Simulation summary

At the r²SCAN+rVV10 level, Ba2GeTe4 (space group Ama2) shows an effective electron mass in the c direction of 0.29 mₑ, a conduction-band effective mass along a of 0.34 mₑ and an effective mass of electrons along the crystallographic b axis of 0.44 mₑ. At the r²SCAN+rVV10 level, La6Ge2Te3Se (space group C2/m, monoclinic) shows a ρλ figure of merit along the worst transport axis of 33.8 ×10⁻¹⁶ Ω m². At the r²SCAN+U level, Sr2ZrVO6 (space group P-1, triclinic) shows a minimum vanadium–oxygen bond distance d_min of 1.85 Å, a minimum zirconium–oxygen bond distance d_min of 2.03 Å and a minimum strontium–oxygen bond distance d_min of 2.58 Å. According to r²SCAN, Y3NiPd2In3 (space group P-62m) has a CIELAB lightness of 77, a CIELAB a* of -4, a b* of 4 and a CIE 1976 a,b chroma of 6. According to r²SCAN, CaLa2YRu (space group P4/mmm, tetragonal) has a CIELAB lightness of 76, a CIELAB a* of 2, a b* of -1 and a CIE 1976 a,b chroma of 2. At the r²SCAN level, HfIrPt2 (space group P4/mmm, tetragonal) shows an average Hf Bader charge of 1.96 e, an average Ir Bader charge of -0.62 e and an average Pt Bader charge of -0.67 e. According to r²SCAN, LaIr2Ge4 (space group Pnma) has a density of states at the Fermi energy including spin-orbit interaction of 0.26 per eV per atom. According to r²SCAN+rVV10, Sn2ICl3 (space group C2/m, monoclinic) has an average Sn Bader charge of 1.24 e, an average I Bader charge of -0.48 e and an average Cl Bader charge of -0.67 e. At the r²SCAN level, WCoB (space group P21/m, monoclinic) shows a W 5d partial density of states at the Fermi level per eV per W atom of 0.53, a Co 3d partial density of states at the Fermi level per eV per Co atom of 0.69 and a B 2p partial density of states at the Fermi level per eV per B atom of 0.093. At the r²SCAN level, Ni6AlB2 (space group Immm, orthorhombic) (remark: metallic, and in good metals electrons carry most of the heat) shows a ratio of bulk to shear moduli (K/G) of 2.34, a speed of longitudinal sound waves of 6.74 km/s, a transverse acoustic velocity of 3.52 km/s, a Debye sound velocity v_D of 3.94 km/s, a Debye temperature θ_D of 552 K and a minimum lattice thermal conductivity of 1.7 W m⁻¹ K⁻¹. According to r²SCAN, HfZr2Pd2 (space group P4/mbm, tetragonal) has a mean Bader atomic volume of hafnium of 20.5 Å^3, a mean Bader atomic volume of zirconium of 15.2 Å^3 and a mean Bader atomic volume of palladium of 23.6 Å^3. At the r²SCAN level, Li2ZnGe (space group F-43m, cubic) shows a ∂E_g/∂p of 15.1 meV/GPa, a calculated band gap volume deformation potential of -0.85 eV, a calculated V(∂E_g^dir/∂V) of -7.00 eV and a hydrostatic bulk modulus of 56.3 GPa. According to r²SCAN, Y8RhAu2 (space group C2/m, monoclinic) has a minimum yttrium–gold bond distance d_min of 2.85 Å and a minimum yttrium–rhodium bond distance d_min of 2.92 Å. At the r²SCAN+U level, AcMo(BO3)2 (space group R-3, rhombohedral) shows a V_zz at the Ac nucleus of -15.6 ×10²¹ V/m², an actinium electric field gradient (EFG) asymmetry parameter of 0.00, a V_zz at the Mo nucleus of -1.28 ×10²¹ V/m², a molybdenum electric field gradient (EFG) asymmetry parameter of 0.00, an absolute value of eQV_zz/h at the molybdenum nucleus of 0.683 MHz and a max. NQR freq. (Mo) of 0.205 MHz. At the r²SCAN level, Y3Ru3Ga8 (space group Immm) shows a small-sphere absorption in water over the 400–700 nm range of 14 μm²/μm³ and a small-sphere absorption in water over the 700–1350 nm range of 5.5 μm²/μm³. According to r²SCAN, SrMg (space group C2/m, monoclinic) has a Sr 4d partial density of states at the Fermi level per eV per Sr atom of 0.89. At the r²SCAN level, Co2Pd6Cu (space group P-6m2, hexagonal) shows an average volume per atom of 14.0 Å³ per atom. According to r²SCAN, Ba3Al2N4 (space group C2/c) has an average volume per atom of 17.5 Å³ per atom. At the r²SCAN level, HfTiZn2 (space group P4/mmm) shows an interband contribution to ε_2 at 3 eV of 14 and an interband contribution to ε_2 at 5 eV of 6.9. At the r²SCAN level, BaAu4 (space group C2/m, monoclinic) shows a density of states at the Fermi energy including spin-orbit interaction of 0.26 per eV per atom. According to HSE06, NaLiCu2F8 (space group I422) has a calculated VBM–CBM gap of 3.84 eV. At the r²SCAN level, La2Ir4GeAs3 (space group P-4m2) shows a La 5d partial density of states at the Fermi level per eV per La atom of 0.69, a La 4f partial density of states at the Fermi level per eV per La atom of 0.12, an Ir 5d partial density of states at the Fermi level per eV per Ir atom of 0.46, a Ge 4s partial density of states at the Fermi level per eV per Ge atom of 0.076, a Ge 4p partial density of states at the Fermi level per eV per Ge atom of 0.33 and an As 4s partial density of states at the Fermi level per eV per As atom of 0.049. According to r²SCAN, La5Ni2Ge (space group I4/mcm, tetragonal) has a ρλ figure of merit along the worst transport axis of 46.6 ×10⁻¹⁶ Ω m². At the r²SCAN level, GdSb2O4I (space group P4/mmm, tetragonal) shows an energy offset ΔE to the next same-spin valence band of 0.00 eV. According to r²SCAN shifted to the HSE06 gap, Ca2LuRuO6 (space group P21/c) has a long-wavelength limit of the optical refractive index n_∞ of 2.27, an electronic dielectric constant of 5.13, a real refractive index (589 nm) of 2.42, an optical anisotropy Δn in the long-wavelength limit of 0.030, an optical anisotropy Δn (589 nm) of 0.059 and an E_onset (direct absorption, α = 1/μm) of 2.88 eV. According to r²SCAN, La3CrC3 (space group Cmcm, orthorhombic) has an unscreened free-carrier plasma energy ħω_p of 2.45 eV, a minimum unscreened plasma energy over polarizations of 1.78 eV, a lowest plasmon energy of 11.88 eV, a solar-weighted absorptance of an optically thick sample of 57 %, a luminous transmittance of a 10 nm thick film of 33 % and a spectral width of the hyperbolic regime of 0.06 eV. According to r²SCAN+rVV10, C12H12AgNO3S (space group P21) has an effective mass of electrons along the crystallographic b axis of 1.4 mₑ, an electron effective mass at 5° from the normal to the bc plane of 7.8 mₑ and an electron m* at 5° relative to the c axis of 39 mₑ. At the r²SCAN+rVV10 level, K2NaInCl4 (space group P2/m, monoclinic) shows a normalized first moment of the occupied Cl 3p projected density of states about the VBM of -2.67 eV. At the r²SCAN level, Ir2Ga5 (space group C2/c, monoclinic) shows a mean Bader atomic volume of iridium of 21.6 Å^3 and a mean Bader atomic volume of gallium of 14.0 Å^3. According to r²SCAN, GdBiO4 (space group P21/c, monoclinic) has a ⟨μ_spin(Gd)⟩ including induced moments of 7 μ_B. At the r²SCAN level, ScNi2Sn (space group P63/mmc, hexagonal) shows a G-modulus of 59.1 GPa, a modulus of elasticity of 154 GPa, a Poisson coefficient of 0.30, a theoretical density of 7.39 g/cm3, a hydrostatic bulk modulus of 130 GPa and a universal anisotropy index (5G_V/G_R + K_V/K_R − 6) of 0.11. According to r²SCAN+rVV10, La6GeSb2Te3 (space group C2/m, monoclinic) has a number of 5d electrons per lanthanum atom in filled states of 2.0, a number of 4f electrons per lanthanum atom in filled states of 0.2, a mean energy of the filled lanthanum 4f states measured from the Fermi level of -2.00 eV, a number of 4s electrons per germanium atom in filled states of 1.4, a mean energy of the filled germanium 4s states measured from the Fermi level of -7.66 eV and a number of 4p electrons per germanium atom in filled states of 3.1.